## SrCuBi in P-6m2, Sn substituting for Bi, 1 in 8
r²SCAN results
substitution energy: 0.35 eV

## TaNbSi₂P₂ in #99, As atom occupying a P lattice site (next to 4 Nb, 4 P and 1 Ta), sublattice concentration 1/16
HSE results
substitution energy: 0.32 eV

## CuAu-ordered CuInS2 in P-4m2, Sb substituting for In, 1 in 8
DFT-LDA results
remark: doubtful: it includes the strain energy of another functional's geometry
substitution energy: 2.01 eV

## yttrium scandium aluminum nitride YSc₅AlN₇ in #8, P atom occupying a N lattice site (site 2 of 7), sublattice concentration 1/14
DFT-LDA results
remark: doubtful: it includes the strain energy of another functional's geometry
substitution energy: 3.40 eV

## calcium hafnium nitride CaHf₃N₄ in #194, Nb atom occupying a Ca lattice site, sublattice concentration 1/6
r2SCAN+SOC results
remark: doubtful: it includes the strain energy of another functional's geometry
substitution energy: 1.81 eV

## lanthanum nickel nitride LaNiN in #131, Cl atom occupying a N lattice site, sublattice concentration 1/8
GGA-PBEsol results
substitution energy: 1.38 eV

## NiZn6 in Cmcm, Al substituting for Zn (next to 2 Ni and 7 Zn), 1 in 24
r2SCAN+rVV10 results
substitution energy: -0.36 eV

## platinum gallium phosphide Pt₅GaP in #123, Pb atom occupying a Ga lattice site, sublattice concentration 1/4
r²SCAN results
substitution energy: 1.75 eV

## yttrium copper selenide YCuSe₂ in #14, La atom occupying an Y lattice site, sublattice concentration 1/8
vdW-DF-C09 results
remark: doubtful: it includes the strain energy of another functional's geometry
substitution energy: -0.14 eV

## CdHg6Te7 in Cm, I substituting for Te (site 2 of 7), 1 in 21
r²SCAN results
remark: doubtful
substitution energy: -0.04 eV

## lanthanum yttrium lutetium oxide La₂YLuO₆ in #14, Hf atom occupying a Lu lattice site, sublattice concentration 1/4
SevenNet-l3i5 (machine-learned potential) results
substitution energy: 0.70 eV

## strontium platinum arsenide SrPt₄As₆ in #15, Si atom occupying an As lattice site (site 2 of 3), sublattice concentration 1/24
r2SCAN+D3(BJ) results
substitution energy: 0.63 eV

## barium gold indium oxide Ba₂AuInO₄ in #123, Cd atom occupying an In lattice site, sublattice concentration 1/4
mBEEF results
remark: doubtful: it includes the strain energy of another functional's geometry
substitution energy: 2.65 eV

## beta1-Cu3Al in Fm-3m, Rh substituting for Cu (next to 8 Cu), 1 in 24
DFT-LDA results
remark: doubtful: it includes the strain energy of another functional's geometry
substitution energy: -0.54 eV

## scandium titanium rhodium boride Sc₂TiRh₅B₂ in #127, La atom occupying a Sc lattice site, sublattice concentration 1/8
r2SCAN+SOC results
remark: doubtful: it includes the strain energy of another functional's geometry
substitution energy: 1.98 eV

## laurionite-type BaHOI, Rb atom occupying a Ba lattice site, sublattice concentration 1/8
SOGGA results
remark: doubtful: it includes the strain energy of another functional's geometry
substitution energy: 4.31 eV

## Ta-V-Mo-Ru compound TaVMoRu in #99, Re atom occupying a Mo lattice site, sublattice concentration 1/8
HSE results
substitution energy: -0.58 eV

## ScCo2ZnGe2 in P-3m1, Cd substituting for Zn, 1 in 6
WC results
remark: doubtful: it includes the strain energy of another functional's geometry
substitution energy: 1.21 eV

## delta′-NbN in P63/mmc, F substituting for N, 1 in 18
GGA-PBEsol results
substitution energy: 2.04 eV

## NbMoSi₂C₄ in #156, P atom occupying a Si lattice site (site 1 of 2), sublattice concentration 1/8
BEEF-vdW results
substitution energy: 0.72 eV

## magnesium cadmium mercury telluride MgCdHg₂Te₄ in #160, Al atom occupying a Cd lattice site, sublattice concentration 1/4
GGA-PBEsol results
remark: doubtful
substitution energy: 0.57 eV

## Cu₂AlBSe₄ in #82, Pb atom occupying a B lattice site, sublattice concentration 1/4
GAM results
substitution energy: 0.45 eV

## Ru-Ir-Cu-Al compound Ru₂IrCuAl₂ in #123, Au atom occupying a Ru lattice site, sublattice concentration 1/8
r²SCAN results
remark: doubtful
substitution energy: -0.34 eV

## In₄AlPAs₄ in #119, Sn atom occupying an In lattice site (next to 2 As and 2 P), sublattice concentration 1/12
PET-OMAD-S (machine-learned potential) results
substitution energy: 0.43 eV

## Au-Ag compound Au₂Ag₃ in #139, In atom occupying an Ag lattice site (next to 8 Ag and 4 Au), sublattice concentration 1/15
r2SCAN+SOC results
remark: doubtful: it includes the strain energy of another functional's geometry
substitution energy: -0.25 eV

## W-Ru compound W₃Ru in #223, vanadium atom occupying a W lattice site, sublattice concentration 1/24
GGA-PBEsol results
substitution energy: -0.58 eV

## Y-Ti-Co compound YTi₂Co₂ in #139, Cu atom occupying a Co lattice site, sublattice concentration 1/10
r2SCAN+rVV10 results
substitution energy: 0.39 eV

## Ba-Mg-Al compound Ba₂MgAl₇ in #115, Ag atom occupying a Mg lattice site, sublattice concentration 1/4
GGA-PBEsol results
substitution energy: -0.24 eV

## In4Se3S in R3m, Sn substituting for In (site 1 of 4), 1 in 16
rVV10 results
substitution energy: 0.96 eV

## Rh-Pt compound RhPt₅ in #123, Pd atom occupying a Pt lattice site (site 3 of 3), sublattice concentration 1/45
r²SCAN results
substitution energy: 0.05 eV

## chalcopyrite CuGaSe2 in I-42d, V substituting for Ga, 1 in 8
GGA-PBEsol results
substitution energy: 0.66 eV

## Ca-Mg-Au compound Ca₄MgAu in #216, Ag atom occupying a Mg lattice site, sublattice concentration 1/4
r2SCAN+SOC results
substitution energy: -0.15 eV